Computed values

| compound | space group | system | method | remark | result |
|---|---|---|---|---|---|
| GaAl7N8 | Cm | substitutional Ca on the Ga site (CaGa), alloy with ordered site occupancies | HSE06 | a lower state may be missing; not checked against measurements | free-to-bound emission linewidth at room temperature (electron capture in charge state 0) 0.61 eV |
| substitutional Al on the Si site at the NiSi2(111)/3C-SiC(111) coincidence interface (both sides Si-terminated) | - | 1.13 nm² of interface per solute atom, surface cell ratio 9:13, relative rotation 13.9°, residual SiC strain 2.9% / 2.9% | r2SCAN | not checked against measurements; an idealized interface, with no sites tried inside the SiC | energy of the solute at its most stable segregation site minus that on a substitutional site in bulk NiSi2 0.21 eV |
| zinc-blende AlAs | F-43m | Be on Al's site next to a vacancy of As, charge 0 | r2SCAN | such values missed their lab check; one k-point can split like atoms by about 0.3 eV | initial-state EB(defective) − EB(pristine) for As 3d, averaged over 3 atoms 2.8 Å from the defect center -0.16 eV; initial-state EB(defective) − EB(pristine) for As 3d, averaged over 6 atoms 4.2 Å from the defect center 0.09 eV |
| AlSb (F-43m) with Sn on 1.56% of the Al sites (2.7×10²⁰ cm⁻³) | - | periodic array of neutral dopants, at the undoped r2SCAN+rVV10 lattice, no spin-orbit coupling | r2SCAN | not checked against measurements; one dopant per cell can't show mixed charge states | number of free carriers per dopant atom in the host bands 0.00 |